Computed values

L10 manganese aluminum / PBEsol+DMFT / largest screened d-shell local moment in the paramagnetic phase 2.520 μ_B / largest unscreened (instantaneous) d-shell local moment 2.937 μ_B
GaCd2CuSe4 [I-4, no. 82], -3.6% biaxial strain in the (110) plane / PBEsol / lowest zone-centre optic mode frequency (negative when imaginary) 39.37 1/cm
Ac4Se3STe2 [Cm], -0.5% uniaxial strain along [010] / PBEsol / V/N 33.8 Å³/atom
PdNi2InSb [P3m1] / HISS (remark: without LO-TO splitting) / highest-frequency Γ mode without LO–TO splitting 281 1/cm
zincblende magnesium selenide [F-43m, no. 216], -1.2% biaxial strain in the (001) plane / PBEsol / strain-induced change in total energy 1.091 meV/atom / ⟨σ_∥⟩ (tension positive) -0.515 GPa
PdBaPO6 [P312, no. 149] / SevenNet-0 (machine-learned potential) / formation energy per atom -1.60 eV/atom
ordered LiBeP0.5As0.5 [P-6m2, no. 187] / HSE06 / calculated minimum vertical band gap 2.440 eV
ordered BaMg0.75Zn0.25Ge [I-42m, no. 121] / SevenNet-l3i5 (machine-learned potential) / formation energy per atom -0.53 eV/atom